Computed values

formula	symmetry	case	functional	remark	result
TiB2	P6/mmm	Mo migration by the vacancy mechanism, on Ti's site, paired with a vacancy of Ti, rich limits set by the pure elements or spontaneous vacancies, ignoring other compounds	r²SCAN	this method missed its lab check; may not be converged with the cell's size; diffusion in real samples may be far faster	Ti-rich activation energy for diffusion via equilibrium vacancies 11.94 eV; B-rich activation energy for diffusion via equilibrium vacancies 8.58 eV
a-Si3N4 surface bearing 4.3 NH2 groups and 4.3 NH groups per nm²	-	reaction [C2H3O2]* + HfCp(NMe2)3 → NMe2* + [C2H3O2]Hf(C5H5)(NMe2)2 (HfCp(NMe2)3 = (cyclopentadienyl)tris(dimethylamido)hafnium) at a full inhibitor layer of acetic acid (bound by AcOH + NH2* → C2H3O2* + NH3; 4.3 per nm²), less one molecule per cell,, 1.16 nm² cell, gas at 10 Pa	transition-state theory on optB88-vdW//r²SCAN+rVV10	not checked against measurements; from a constrained structure, not a true saddle; its edge-sharing tetrahedra may be unusually reactive; one patch of a glass that a learned potential made; the separated products may be too high; the slab has a lower form; with estimated vibrations	log10 of the net rate per site in s⁻¹ at 150 °C, for this reaction in the absence of competing ones -12.4; log10 of the net rate per site in s⁻¹ at 250 °C, for this reaction in the absence of competing ones -11.0; log10 of the net rate per site in s⁻¹ at 350 °C, for this reaction in the absence of competing ones -10.0